r2SCAN-D4//ωB97X-D3(BJ) predicts that dissociative electron attachment to gas-phase CF<sub>3</sub>CH<sub>2</sub>CF<sub>3</sub> yielding F⁻ and CF<sub>3</sub>CH<sub>2</sub>CF<sub>2</sub> (parent molecule: 1,1,1,3,3,3-hexafluoropropane) (remark: not checked against measurements) has a thermodynamic threshold energy at 0 K of 1.93 eV.
PBE0-D3(BJ)//ωB97X-D3(BJ) gives the gas-phase ion-pair formation e⁻ + Ta(NtBu)(NEtMe) → Ta(NEtMe)⁻ + NtBu⁺ (rearranged) + e⁻ (remark: not checked against measurements) a thermodynamic threshold energy at 0 K of 11.48 eV.
PBE0-D3(BJ)//ωB97X-D3(BJ) gives the gas-phase dissociative electron attachment e⁻ + Zr(NMe2)2(OH) → Zr(NMe2)2⁻ + OH (remark: not checked against measurements) a thermodynamic threshold energy at 0 K of 5.18 eV.
B2GP-PLYP-D3(BJ)//ωB97X-D3(BJ) predicts that the dipolar dissociation (DD) of an isolated Hf(SiH<sub>3</sub>)<sub>4</sub> molecule by electron impact to give SiH<sub>3</sub>⁻ and isomerized Hf(SiH<sub>3</sub>)<sub>3</sub>⁺ (remark: not checked against measurements) has a thermodynamic threshold energy at 0 K of 7.96 eV.
r2SCAN-D4//ωB97X-D3(BJ) predicts that the gas-phase DEA channel SnCl<sub>3</sub>(O<sub>2</sub>CH) + e⁻ → SnCl<sub>3</sub> + O<sub>2</sub>CH⁻ (remark: not checked against measurements) has a thermodynamic threshold energy at 0 K of 0.07 eV.
B2GP-PLYP-D3(BJ)//ωB97X-D3(BJ) predicts that the gas-phase ion-pair formation e⁻ + TiF3(NMe2) → TiF2(NMe2)⁺ + F⁻ + e⁻ (remark: not checked against measurements) has a thermodynamic threshold energy at 0 K of 9.86 eV.
r2SCAN-D4//ωB97X-D3(BJ) gives the gas-phase ion-pair formation e⁻ + GeCl4(NHMe2) → GeCl4⁻ + HNMe2⁺ + e⁻ (remark: not checked against measurements) a thermodynamic threshold energy at 0 K of 6.22 eV.
B2GP-PLYP-D3(BJ)//ωB97X-D3(BJ) gives the gas-phase dissociative electron attachment e⁻ + SnH2(OMe) → SnH(OMe)⁻ + H (remark: not checked against measurements) a thermodynamic threshold energy at 0 K of 0.52 eV.
PBE0-D3(BJ)//ωB97X-D3(BJ) gives the gas-phase dissociative electron attachment e⁻ + PH2(NMe2) → PH(NMe2) + H⁻ (remark: not checked against measurements) a thermodynamic threshold energy at 0 K of 2.40 eV.
CCSD(T)//ωB97X-D3(BJ) predicts that the ionizing electron–Ge(SH)<sub>3</sub> collision in the gas phase that yields the Ge(SH)<sub>2</sub> cation, a neutral SH fragment and 2 free electrons (remark: not checked against measurements) has a thermodynamic threshold energy at 0 K of 10.29 eV.
B2GP-PLYP-D3(BJ)//ωB97X-D3(BJ) predicts that the ionizing electron–Co(CO)<sub>3</sub>(NO) collision in the gas phase that yields the Co(CO)<sub>3</sub> cation, a neutral NO fragment and 2 free electrons (remark: not checked against measurements) has a thermodynamic threshold energy at 0 K of 8.84 eV.
r2SCAN-D4//ωB97X-D3(BJ) predicts that the formation of the PF<sub>2</sub>⁺/O⁻ ion pair in electron collisions with free POF<sub>2</sub> molecules (remark: not checked against measurements) has a thermodynamic threshold energy at 0 K of 12.86 eV.
r2SCAN-D4//ωB97X-D3(BJ) gives the gas-phase ion-pair formation e⁻ + CCl2I → CCl2⁺ + I⁻ + e⁻ (remark: not checked against measurements) a thermodynamic threshold energy at 0 K of 7.72 eV.
B2GP-PLYP-D3(BJ)//ωB97X-D3(BJ) gives F⁺ fragment ion production via e⁻ + RhF<sub>2</sub>(OH) → RhF(OH) + F⁺ + 2e⁻ in the gas phase (remark: not checked against measurements) a thermodynamic threshold energy at 0 K of 20.34 eV.
PBE0-D3(BJ)//ωB97X-D3(BJ) gives SbOBr⁺ formation from gas-phase SbO<sub>2</sub>Br (e⁻ + SbO<sub>2</sub>Br → SbOBr⁺ + O + 2e⁻) (remark: not checked against measurements) a thermodynamic threshold energy at 0 K of 11.78 eV.
ωB97M-V//ωB97X-D3(BJ) gives the electron-induced ionization and fragmentation of an isolated P(SiH<sub>3</sub>)<sub>2</sub> molecule into a rearranged P(SiH<sub>3</sub>)⁺ ion and a neutral SiH<sub>3</sub> fragment (2 outgoing electrons) (remark: not checked against measurements) a thermodynamic threshold energy at 0 K of 10.85 eV.